Simulation summary

reaction TaI* + H* → Ta* + HI* on N-terminated ε-TaN(10-11); r2SCAN+rVV10//rev-vdW-DF2 (remark: the same calculation in rev-vdW-DF2 missed its lab check; no saddle, and the path may rise further); barrier along the proposed path, relative to the separately adsorbed reactants: 3.74 eV
ion-pair production in the gas phase (e + MoClBr$_{4}$ → MoClBr$_{3}$⁺ + Br⁻ + e); ωB97M-V//ωB97X-D3(BJ) (remark: not checked against measurements); thermodynamic energy threshold E$_{thr}$ at 0 K: 6.45 eV
antipolar orthorhombic (Pbca) HfO2 with Lu on 18.8% of the cation sites and compensating vacancies on 4.69% of the O sites, stress-free, one quasi-random Hf26Lu6O61 cell; DFT (LDA) (remark: not checked against measurements); pseudocubic lattice parameter, shortest axis: 5.016 angstrom; intermediate pseudocubic lattice parameter: 5.057 angstrom; longest cell edge in the pseudocubic setting: 5.141 angstrom
quartz (silica) in P3$_{2}$21, trigonal, substitutional selenium on the oxygen site (SeO), spin-polarized, total moment 1 μB at charge state -1 and 0 μB at charge state -2, not the lowest-energy structure but a metastable one at charge state -1; DD-r2SCAN (remark: one charge is never the lowest (negative U); such values missed their lab check); E$_{rel}$ (q = -1, from the q = -2 geometry): 1.05 eV; Huang–Rhys factor on the q = -1 potential energy surface, starting from the q = -2 structure: 38; effective vibrational quantum ħΩ at charge -1 along the generalized coordinate Q between charge states -1 and -2: 20 meV; E$_{rel}$ (q = -2, from the q = -1 geometry): 1.10 eV; Huang–Rhys factor on the q = -2 potential energy surface, starting from the q = -1 structure: 40; effective vibrational quantum ħΩ at charge -2 along the generalized coordinate Q between charge states -1 and -2: 21 meV
Mo(110) (clean surface), MoCl5 adsorbed on a full inhibitor layer of 2,2,6,6-tetramethyl-3,5-heptanedione (enol) (bound by Hthd → C11H19O2* + ½ H2; 1.3 per nm²), less one molecule per cell,, A = 1.54 nm² per cell; transition-state theory on r2SCAN+rVV10 (remark: not checked against measurements; with estimated vibrations); Arrhenius activation energy of molecular desorption at 400 °C: 7.13 eV; base-10 logarithm of the Arrhenius A factor for non-dissociative desorption in s⁻¹ at 400 °C: 18.1; base-10 logarithm of the rate constant for desorption of the intact molecule in s⁻¹ at 250 °C: -50.7; base-10 logarithm of the rate constant for desorption of the intact molecule in s⁻¹ at 400 °C: -35.3; base-10 logarithm of the rate constant for desorption of the intact molecule in s⁻¹ at 550 °C: -25.6
the reaction BF3* → BF2* + F* on Rh(211); optB88-vdW//rev-vdW-DF2 (remark: the same calculation in rev-vdW-DF2 missed its lab check); E$_{TS}$ − E$_{IS}$, with the adsorbed reactant as initial state: 0.67 eV; energy of the activated complex relative to the reactant in the gas phase: 0.34 eV
w-AlN:Y with Y at 8.33% of cation sites, relaxed lattice parameters and positions (zero stress), one Al$_{44}$Y$_{4}$N$_{48}$ SQS, no configurational averaging; r2SCAN+rVV10; cell volume per cation: 21.79 Å3; unit-cell c/a ratio: 1.586; average internal structural parameter u: 0.3845
gas-phase dissociative electron attachment e⁻ + HfCl2(OiPr) → HfCl(OiPr) + Cl⁻; r2SCAN-D4//ωB97X-D3(BJ) (remark: not checked against measurements; the spin-orbit correction may lower a closed shell slightly too much); thermodynamic energy threshold E$_{thr}$ at 0 K: 1.87 eV
Si2H6 adsorbed on a free monolayer of MoS2, with one top S in 16 missing, coverage 0.72 per nm², intact; r2SCAN+rVV10 (remark: at best metastable, as a reacted form is lower in r2SCAN+rVV10); vacuum level shift upon adsorption: 0.00 eV
AlMe2Cl adsorbed on fluorinated α-Al2O3(0001), with 15.3 bridging F per nm², molecular adsorption, coverage 0.73 nm⁻²; r2SCAN+rVV10; surface distortion energy: 0.02 eV; adsorbate contribution to the deformation energy: 0.02 eV; interaction energy of adsorbate and substrate frozen in their adsorbed geometries: -0.46 eV; nonlocal correlation contribution to the adsorption energy (dispersion): -0.28 eV
gas-phase ion-pair formation e⁻ + ScEtCl2 → ScEtCl⁺ (rearranged) + Cl⁻ + e⁻; r2SCAN-D4//ωB97X-D3(BJ) (remark: not checked against measurements); thermodynamic energy threshold E$_{thr}$ at 0 K: 7.91 eV
H-covered Ge(001)-2×1, with its top layer of Si, reaction H* + H* → H2(g) (recombinative desorption; both atoms leave one Si atom) with both atoms from the first of two neighbouring top atoms that aren't dimerised (SiH-H and SiH-H), A = 2.56 nm² per surface cell; r2SCAN+rVV10 (remark: the saddle covers only part of the step); zero-point energy correction to the activation energy: -0.11 eV
amorphous InGaZnO$_{4}$ generated with a cooling rate of 3 K/ps, Ga atom (bonded to 4 O at 1.82 to 1.87 Å), no defects, quench #7; DFT (r2SCAN) (remark: such values missed their lab check; a learned potential made the glass); ⁷¹Ga quadrupole coupling constant (C_Q): 13.3 MHz; quadrupole asymmetry parameter η: 0.64
reaction in which the F⁻ anion in water splits the Si–N bond of SiH-NH at one vertex of a Si$_{4}$(NH)$_{6}$ cage mimicking silicon nitride (all other vertices bearing H), 3 additional explicit water molecules, 1 M etchant, associative mechanism; LC-ωPBE-D3(BJ)/SMD//B3LYP-D4 (remark: this method missed its lab check; ωB97M-V's Si-N barriers are far below those from measured etch rates); free energy of activation ΔG$_{act}$ (25 °C, max. rise from reactants or any prior minimum): 53.7 kJ/mol; log10 of the pseudo-first-order Eyring rate constant per bond in s⁻¹ at 25 °C and 1 mol/L etchant: 3.4
amorphous In-Ga-Zn oxide (In:Ga:Zn = 2:3:1), O atom (bonded to 2 In, 1 Ga and 1 Zn at 1.86 to 2.30 Å), defect-free, quenched sample 1; DFT (r2SCAN) (remark: such values missed their lab check; a learned potential made the glass); ¹⁷O QCC (C_Q): -1.27 MHz; quadrupole asymmetry parameter η: 0.47
gas-phase dissociative electron attachment e⁻ + GaMe2(Me-amd) → GaMe2⁻ + Me-amd, Me-amd: N,N'-dimethylacetamidinato; r2SCAN-D4//ωB97X-D3(BJ) (remark: not checked against measurements); thermodynamic energy threshold E$_{thr}$ at 0 K: 3.07 eV
V_O defect in the interface region of a-HfO$_{2}$ on a-In$_{3}$GaZn$_{2}$O$_{8}$, at a depth of 0.5 Å in amorphous In$_{3}$GaZn$_{2}$O$_{8}$ from interface 2; DFT (r2SCAN) (remark: one site in one model; one charge is only metastable; the defect moves or rebonds away from this site; a lower structure may be missing; the same calculation in HSE06 missed its lab check); thermodynamic transition level ε(+2/0) relative to the valence band maximum of amorphous In$_{3}$GaZn$_{2}$O$_{8}$: 2.27 eV
amorphous SiO$_{2}$ with one OH group per six Si atoms (Si$_{36}$O$_{75}$H$_{6}$ model), reaction Si-OH + NH3 → Si-NH2 + H2O of one molecule with one Si-OH bond, at one 1.61 Å bond picked for a low transition state, with the attacked Si bonded to 4 O, and the leaving O to 1 H and 1 Si at an angle of 125° to the bond, with the molecule beside it, before it reacts; r2SCAN+rVV10 (remark: the glass is a bond-switching model; other bonds change too); attacked-Si Bader charge: 3.26 e; Bader charge of the leaving oxygen: -1.49 e; q$_{Bader}$(N of the molecule): -1.31 e; q$_{Bader}$(transferred H): 0.45 e
N on O's site in amorphous In-Ga-Zn oxide (In:Ga:Zn = 3:2:1), at an O site originally bonded to Ga at 1.82 Å, Zn at 1.88 Å, In at 2.14 Å, Fermi level at the conduction band minimum, against ½N2 and ½O2; DFT (r2SCAN) (remark: a learned potential made the glass; not checked against measurements, and a related check on crystals missed; a single hole may be bound too weakly; one site in one model); energy of formation for charge state 0: 4.40 eV
amorphous InGaZnO_x (In/Ga/Zn molar ratio 5/1/3), O atom (bonded to 2 In and 2 Zn; 3.09 Å from the defect) at an O vacancy holding one H (charge -1; as H on metal; the missing O was bonded to 2 In, 1 Ga and 1 Zn; nearest metals Ga at 2.0 Å, In at 2.2 Å, In at 2.2 Å, Zn at 2.3 Å and In at 3.4 Å); DFT (r2SCAN) (remark: not checked against measurements; a learned potential made the glass; it may ionize in a larger cell; metals trap two of the electrons, and in HSE06 such forms are almost never as stable as charge +1; without the cell's charged background, about 0.2 eV higher per unit of positive charge; with the core hole its sign may differ); O 1s BE shift (initial state only) vs. mean O BE of the defect-free film: -0.10 eV; ΔE$_{B}$(O 1s, initial state) with respect to the same site in the defect-free cell: 0.08 eV
OH/NH-terminated β-Si$_{3}$N$_{4}$(0001) (6.0 OH/nm², 6.0 NH/nm²), etch step (*N)2(*NH)SiF + HF(g) + NH3(g) → (*N)(*NH)SiF2 + *NH + NH3(g) (HF breaking the Si-N back bond (to *N), with NH3 as the proton's relay), simulation cell of 1.50 nm²; transition-state theory on RPBE//r2SCAN+rVV10 (remark: r2SCAN+rVV10 missed its lab check on barriers; the products lie above the transition state; the surface is metastable, as it has a lower form); log10 of the forward rate constant (s⁻¹) at 25 °C, starting from the adsorbed reactant: -9.7; log10 of the forward rate constant (s⁻¹) at 250 °C, starting from the adsorbed reactant: -0.2; log10 of the forward rate constant (s⁻¹) at 600 °C, starting from the adsorbed reactant: 4.9
a single Cu adatom on Cu(111) with Zn in a quarter of its top layer; transition-state theory on r2SCAN+rVV10 (remark: not checked against measurements; the added element's arrangement is assumed); single-path hopping rate in the most favorable direction at 25 °C: 6.5e+08 s⁻¹; single-path hopping rate in the most favorable direction at 100 °C: 3.2e+09 s⁻¹; single-path hopping rate in the most favorable direction at 250 °C: 2e+10 s⁻¹; single-path hopping rate in the most favorable direction at 400 °C: 5.6e+10 s⁻¹
wurtzite GaN in P63mc, interstitial B, charge +3, no free-carrier scattering, 1e20 defects/cm³, averaged over directions; HSE06 (partly with r2SCAN force constants) + T-matrix and Boltzmann transport (remark: the same calculation in r2SCAN missed its lab check on dopants that give free carriers; the defect's scattering is probably a little low; from a small supercell, whose images affect the defect strongly); phonon thermal conductivity at 300 K including only the defect's force-constant perturbation and not its mass: 69.1 W m⁻¹ K⁻¹
combined attack of H$_{3}$PO$_{4}$ and H$_{3}$O⁺ on a Si(OSiH$_{3}$)$_{3}$-OH cluster representing SiO$_{2}$ with Si–O bond rupture in aqueous medium, with 3 extra water molecules treated explicitly, 1 mol L⁻¹ preassembled etchant, via an associative pathway; PBE0-D3(BJ)/SMD//B3LYP-D4 (remark: this method missed its lab check); free energy of activation ΔG$_{act}$ (25 °C, max. rise from reactants or any prior minimum): 59.6 kJ/mol; log10 of the reaction rate per bond in 1/s from the Eyring equation at 25 °C with the preassociated etchant complex at 1 M: 2.4